| compound | space group | theory | result |
|---|---|---|---|
| NiFr<sub>2</sub>F<sub>5</sub> | P4/mmm | r2SCAN+U | T<sub>ord</sub> (mean field) 239 K; Weiss temperature -246 K; magnon bandwidth W 122 meV; maximum magnon velocity 77 km s⁻¹ |
| clinoatacamite (Cu<sub>2</sub>O<sub>3</sub>H<sub>3</sub>Cl) | - | r2SCAN+U | T<sub>ord</sub> (mean field) 85 K; Weiss temperature -79 K |